[RPBE//rev-vdW-DF2] adsorbed SiCl3N(C(CH3)(NCH3))(CH3) on Ni/Si-terminated (010) NiSi (b < a < c) (remark: the same calculation in rev-vdW-DF2 missed its lab check; a lower, chelated state may have been missed; may include a sideways shift of the top layer, which this method favours): E_form relative to CH4, NH3, SiH4, HCl and H2 gases = 2.97 eV
[r2SCAN meta-GGA] H interstitial near the nitrided SiO2/4H-SiC interface on the polar (0001) and (000-1) faces, 0.2 Å into the amorphous SiO2 from interface 2, the C face, (000-1), of 4H-SiC against nitrided SiO2, bonded to 1 N at charge +1, bonded to 1 C at charge -1, Fermi level at the VBM of 4H-SiC, against H2 molecules (remark: one site in one model; includes a wider rearrangement of the stack; its rebonding leaves an atom further out short of a bond; not checked against measurements): formation energy of the defect with charge q = 0 = -0.12 eV, formation energy of the defect with charge q = -1 = 1.06 eV
[optB88-vdW//rev-vdW-DF2] SiCl on Ru/Si-terminated CsCl-type RuSi(110) precovered with 6.2 P atoms per square nanometre, slab cell with a surface area of 0.97 nm² (remark: the same calculation in rev-vdW-DF2 missed its lab check on clean surfaces): formation energy (gas-phase references: SiH4, HCl, H2) = -1.04 eV, shift in adsorption energy vs. the clean surface (positive if weaker) = 0.41 eV
[HISS] germanium vacancy (V_Ge) in the vicinity of the Ge(001)-Al2O3 interface, 0.6 Å into the Ge from interface 1, the upper (001) face of Ge against Al2O3, at a site bonded to 2 Ge + 2 O, Fermi level at the VBM of Ge, against Ge (remark: one site in one model; the defect moves or rebonds away from this site; its rebonding leaves an atom further out short of a bond; not converged with the cell's size; not checked against measurements): formation energy of the defect with charge q = -3 = 4.16 eV, formation energy of the defect with charge q = -4 = 4.76 eV
[RPBE//rev-vdW-DF2] tmm adsorbed on Al/Cu-terminated η2-CuAl(001) (axes b < c < a), tmm: trimethylenemethane (remark: the same calculation in rev-vdW-DF2 missed its lab check): energy of formation from CH4(g) and H2(g) = 3.53 eV
[r2SCAN+rVV10//rev-vdW-DF2] Hf(CH3O)(MeCp)2N adsorbed on Hf/N-terminated HfN(100) (remark: the same calculation in rev-vdW-DF2 missed its lab check): formation energy with Hf(s), CH4(g), H2O(g), NH3(g) and H2(g) as reference species = 8.69 eV
[r2SCAN+rVV10//rev-vdW-DF2] CHOH on Ir(211) in the presence of preadsorbed EtCp (1.6 ligands/nm²), slab cell with a surface area of 1.82 nm² (remark: the same calculation in rev-vdW-DF2 missed its lab check on clean surfaces): formation energy (gas-phase references: CH4, H2O, H2) = 0.44 eV
[rev-vdW-DF2] Cu(P(CH3)3) adsorbed on Al-terminated θ-CuAl2(001) precovered with 10.9 Al per nm², slab cell with a surface area of 1.83 nm² (remark: this method missed its lab check on clean surfaces): reaction energy to form it from solid copper and gaseous CH4, PH3 and H2 = -0.42 eV
[r2SCAN+rVV10//rev-vdW-DF2] CH2C(CH)CH2 adsorbed on the Al/Ru termination of RuAl(110) (remark: the same calculation in rev-vdW-DF2 missed its lab check; the slab's lower magnetic state isn't used): energy of formation from CH4(g) and H2(g) = 3.64 eV
[RPBE//rev-vdW-DF2] Ti(N(CH3)2)3Cp adsorbed on Si-terminated C54-TiSi2(111) precovered with 2.8 (Cp) per nm², slab cell with a surface area of 1.82 nm² (remark: the same calculation in rev-vdW-DF2 missed its lab check on clean surfaces): ΔEf (reference: Ti(N(CH3)2)3Cp gas) = 0.51 eV
[RPBE//rev-vdW-DF2] CH3CH2O adsorbed on Ru(0001) precovered with 0.6 cymene per nm², 1.59 nm² cell, cymene: p-cymene (remark: the same calculation in rev-vdW-DF2 missed its lab check on clean surfaces): formation energy (gas-phase references: CH4, H2O, H2) = 1.96 eV
[RPBE//rev-vdW-DF2] atomic H adsorbed on Si-terminated tetragonal MoSi2(112) precovered with 9.7 CO per nm², 1.24 nm² cell (remark: the same calculation in rev-vdW-DF2 missed its lab check on clean surfaces; the surface itself rearranges; the layer rearranges into a lower form than its reference; may include a further rebuilding of the surface): formation energy referenced to gas-phase H2 = 1.72 eV, shift in adsorption energy vs. the clean surface (positive if weaker) = 2.19 eV
[HSE06 hybrid DFT] substitutional W on an Hf site near the amorphous HfO2/amorphous SiO2 interface, 0.3 Å into the amorphous HfO2 from interface 2, at a site bonded to 7 O, Fermi level at the VBM of amorphous HfO2, against bcc W and hcp Hf (remark: one site in one model; includes a wider rearrangement of the stack; not converged with the cell's size; a hybrid's energy for a metal is a doubtful reference; not checked against measurements): formation energy of the defect with charge q = -2 = 14.51 eV, formation energy of the defect with charge q = -3 = 18.87 eV, formation energy of the defect with charge q = -4 = 24.37 eV
[rev-vdW-DF2] NH2 on the Sc/Si-terminated ScSi(010) surface (c < a < b setting) (remark: this method missed its lab check): energy of formation from NH3(g) and H2(g) = -1.39 eV
[optB88-vdW//rev-vdW-DF2] N(CH3)2 adsorbed on Si-terminated NbSi2(10-12) precovered with 5.9 C per nm², 1.53 nm² cell (remark: the same calculation in rev-vdW-DF2 missed its lab check on clean surfaces; the surface itself rearranges; the layer rearranges into a lower form than its reference; the search may have missed a lower arrangement of the layer; the layer is metastable): formation energy (gas-phase references: CH4, NH3, H2) = 1.13 eV, shift in adsorption energy vs. the clean surface (positive if weaker) = 0.63 eV
[r2SCAN meta-GGA] O interstitial near the amorphous Al2O3/amorphous InGaZnO4 interface, 4.1 Å into the amorphous InGaZnO4 from interface 2, bonded to 1 Ga + 1 O + 1 Zn at charge 0, bonded to 1 Al + 2 In + 1 Zn at charge -2, Fermi level at the VBM of amorphous InGaZnO4, against O2 molecules (remark: one site in one model; not converged with the cell's size; its depth differs with its charge; not checked against measurements): formation energy of the defect with charge q = -1 = 1.62 eV
[HSE06+D3(BJ)] interstitial H near the interface of amorphous Al2O3 on monolayer MoS2, 0.4 Å into the monolayer MoS2 from interface 1, bonded to 1 O at charge +1, bonded to 1 S at charge -1, Fermi level at the VBM of monolayer MoS2, against H2 molecules (remark: one site in one model; its depth differs with its charge; not checked against measurements): formation energy of the defect with charge q = +1 = -2.57 eV
[rev-vdW-DF2] SiCl2I adsorbed on the Co/Si termination of CoSi2(110) (remark: this method missed its lab check; some starts fell apart, so it may be short-lived): formation energy with HCl(g), SiH4(g), HI(g) and H2(g) as reference species = -3.86 eV
[r2SCAN meta-GGA] substitutional In on an Hf site near the amorphous HfO2/amorphous InGa3Zn2O8 interface, 5.7 Å into amorphous HfO2 from interface 2, site bonded to 7 O, EF at the VBM of amorphous InGa3Zn2O8, vs tetragonal In and hcp Hf (remark: one site in one model; not converged with the cell's size; not checked against measurements): formation energy of the defect with charge q = +1 = 7.41 eV
[rev-vdW-DF2] SiCH3/TaSi2(10-12) (Si-terminated, Si precoverage 11.8 nm⁻²), slab cell with a surface area of 1.53 nm² (remark: this method missed its lab check on clean surfaces; the surface itself rearranges): formation energy (gas-phase references: CH4, SiH4, H2) = -0.24 eV, shift in adsorption energy vs. the clean surface (positive if weaker) = 0.34 eV
[HISS] interstitial O in amorphous In-Ga-Zn oxide (In:Ga:Zn = 1:2:1), at a site where it rests at charge 0 as a peroxide ion, with O bonded to Ga at 1.87 Å, Zn at 2.22 Å, and O bonded to Zn at 1.96 Å, In at 2.15 Å, Fermi level at the conduction band minimum, against ½O2 (remark: a learned potential made the glass; not checked against measurements, and a related check on crystals missed; one site in one model; includes a lasting rearrangement of the glass): formation energy at charge -2 = -2.20 eV
[RPBE//rev-vdW-DF2] adsorbed CH2 on RhAl(110) (mixed Al/Rh termination, CH3 precoverage 7.9 nm⁻²), slab cell with a surface area of 1.01 nm² (remark: the same calculation in rev-vdW-DF2 missed its lab check on clean surfaces): energy of formation from CH4(g) and H2(g) = 2.78 eV, shift in adsorption energy vs. the clean surface (positive if weaker) = 1.07 eV
[HSE06+D3(BJ)] missing Mo atom near the interface between an amorphous SiO2 overlayer and monolayer MoS2, 3.1 Å into the monolayer MoS2 from interface 1, at a site bonded to 6 S, Fermi level at the VBM of monolayer MoS2, against bcc Mo (remark: one site in one model; a hybrid's energy for a metal is a doubtful reference; not checked against measurements): formation energy of the defect with charge q = +1 = 7.77 eV
[optB88-vdW//rev-vdW-DF2] SiH2I adsorbed on Si-terminated IrSi(011) (axes b < a < c) with 19.1 Ir per nm² adsorbed beforehand, slab cell with a surface area of 1.57 nm² (remark: the same calculation in rev-vdW-DF2 missed its lab check on clean surfaces; the surface itself rearranges; an adsorbed state may be short-lived): formation energy (gas-phase references: SiH4, HI, H2) = -2.83 eV
[HSE06 hybrid DFT] an O vacancy near the interface of amorphous SiO2 on β-Ga2O3(010), 1.5 Å into the amorphous SiO2 from interface 1, at a site bonded to 2 Si, Fermi level at the VBM of β-Ga2O3, against O2 molecules (remark: one site in one model; not checked against measurements): formation energy of the defect with charge q = 0 = 5.36 eV
[optB88-vdW//rev-vdW-DF2] Zr(CH3CH(CH2)CH3)I3 adsorbed on Al-terminated D023-ZrAl3(110) (remark: the same calculation in rev-vdW-DF2 missed its lab check): reaction energy to form it from solid zirconium and gaseous CH4, HI and H2 = -4.17 eV
[HSE06 hybrid DFT] near-interface Si vacancy, ZrO2/SiO2 on (001) Si, interface 1, SiO2 against the upper (001) face of Si, 1.7 Å into the Si, site bonded to 4 Si, Fermi level set to the Si valence-band maximum, relative to Si (remark: one site in one model; includes a wider rearrangement of the stack; not checked against measurements): formation energy of the defect with charge q = 0 = 3.51 eV, formation energy of the defect with charge q = -1 = 4.16 eV
[RPBE//rev-vdW-DF2] Pt(CH3)3Cp adsorbed on Si-terminated PtSi(011) (axes b < a < c) precovered with 3.8 CH3 per nm², slab cell with a surface area of 1.58 nm² (remark: the same calculation in rev-vdW-DF2 missed its lab check on clean surfaces): formation energy (against Pt(CH3)3Cp(g)) = 0.26 eV
[HISS] interstitial O near the interface of Al2O3 on cation-terminated In0.5Ga0.5As(001), 0.7 Å into the In0.5Ga0.5As from interface 2, the lower cation-terminated (001) face of In0.5Ga0.5As against Al2O3, bonded to 1 Al + 1 Ga + 1 In at charge 0, bonded to 1 Al + 1 Ga at charge -2, Fermi level at the VBM of In0.5Ga0.5As, against O2 molecules (remark: one site in one model; the defect moves or rebonds away from this site; not checked against measurements): formation energy of the defect with charge q = 0 = -1.50 eV, formation energy of the defect with charge q = -1 = 0.00 eV
[HSE06 hybrid DFT] O vacancy near the interface of amorphous Al2O3 on bixbyite In2O3(001), 0.0 Å into the amorphous Al2O3 from interface 2, at a site bonded to 2 Al + 2 In, Fermi level at the VBM of bixbyite In2O3, against O2 molecules (remark: one site in one model; includes a wider rearrangement of the stack; not converged with the cell's size; a lower structure may be missing; not checked against measurements): formation energy of the defect with charge q = +2 = -0.80 eV
[rev-vdW-DF2] CCHCHC adsorbed on Rh(111) already carrying 4.0 CO adsorbates per square nanometre, slab cell with a surface area of 1.01 nm² (remark: this method missed its lab check on clean surfaces): energy of formation from CH4(g) and H2(g) = 3.98 eV, shift in adsorption energy vs. the clean surface (positive if weaker) = 0.01 eV
[rev-vdW-DF2] Al(CH3)2/Al3Sc(111) (Al/Sc termination, acac precoverage 2.5 × 10¹⁴ cm⁻²), 2.03 nm² cell, acac: acetylacetonate (remark: this method missed its lab check on clean surfaces): formation energy E_f with respect to solid aluminum and gaseous CH4 and H2 = 0.07 eV